Formula; Space group; Functional; Bare Drude plasma energy [eV]; Minimum unscreened plasma energy over polarizations [eV]; Lowest plasmon energy [eV]; −Re(ε)/Im(ε) at a wavelength of 633 nm; Solar absorptance of an opaque sample [%]; Visible transmittance T_vis at a film thickness of 10 nm [%]
Ta4NiB; P4/mcc; r²SCAN; 2.73; 2.42; 20.87; 0.05; 39; 21